Simulation summary

Calculations on a neutral scandium antisite on the gold site (Sc_Au) in Sc3Au2CuZn3 (P31m, No. 157) (vs. pure elements, 27 atoms/cell) with PET-MAD-S 1.6 (machine-learned potential) (remark: doubtful: it relaxed to a cell whose proportions differ from the given one's by over 8%) yield an E_form of 2.85 eV. With r²SCAN, we obtain for a neutral Ti-on-Pd antisite in Ti3CoPd2 (P4/mmm) (24-atom cell, from the pure elements) (remark: doubtful: it relaxed to a cell whose proportions differ from the given one's by over 8%) an E_form of 1.45 eV. Calculations on a neutral silver monovacancy (V_Ag) (next to 4 Ag, 5 Ba and 1 Ga) in Ba3Ag8Ga3 (P-1, No. 2) (vs. pure elements, 28 atoms/cell) with r²SCAN yield an E_form of 0.32 eV. With HSE06, we obtain for a neutral hydrogen interstitial (H_i) in TiNb3C2N2 (R3m, No. 160) (vs. pure elements, 32 atoms/cell) (remark: doubtful: it includes the strain energy of another functional's geometry) an E_form of 1.66 eV. Calculations on a neutral tellurium monovacancy (V_Te) (site 3 of 4) in TaWSe2Te2 (P3m1, No. 156) (vs. pure elements, 36 atoms/cell) with r2SCAN+rVV10 yield an E_form of 2.79 eV. With r²SCAN, we obtain for a neutral aluminum monovacancy (V_Al) (site 4 of 5) in Ga2Al5As4Sb3 (R3m, No. 160) (vs. pure elements, 42 atoms/cell) (remark: doubtful) an E_form of 3.98 eV. Calculations on a neutral palladium monovacancy (V_Pd) (site 5 of 5) in ScNbPd14 (P4/mmm, No. 123) (vs. pure elements, 32 atoms/cell) with HSE06 (remark: doubtful: it includes the strain energy of another functional's geometry) yield an E_form of 1.67 eV. Calculations on a neutral zinc monovacancy (V_Zn) (14-fold site) in HfCo4Zn8 (C2/m, No. 12) (vs. pure elements, 26 atoms/cell) with SevenNet-l3i5 (machine-learned potential) yield an E_form of 0.98 eV. With r2SCAN+D3(BJ), we obtain for a neutral aluminum monovacancy (V_Al) in Sc5Ag4Al (P4/mmm, No. 123) (vs. pure elements, 40 atoms/cell) (remark: doubtful: it includes the strain energy of another functional's geometry) an E_form of 1.97 eV. Calculations on a neutral silicon monovacancy (V_Si) in ScCu2Si2 (I4/mmm, No. 139) (vs. pure elements, 25 atoms/cell) with PBEsol yield an E_form of 2.00 eV. With HSE06, we obtain for a neutral selenium monovacancy (V_Se) (site 4 of 6) in CdHg2Zn3Se6 (Pmm2, No. 25) (vs. pure elements, 24 atoms/cell) (remark: doubtful: it includes the strain energy of another functional's geometry) an E_form of 3.01 eV. Calculations on a neutral S vacancy (site 2 of 2) in a sheet of Pt3TeS4Se (36-atom cell, from the pure elements) with HSE06 yield an E_form of 1.93 eV.